Simulation summary

* CuIn$_{3}$Sb$_{2}$Te$_{2}$ in P$\bar{4}$m2, No. 115: PBEsol-1/2 PBEsol-1/2 lowest direct band gap minus fundamental band gap 0.00 eV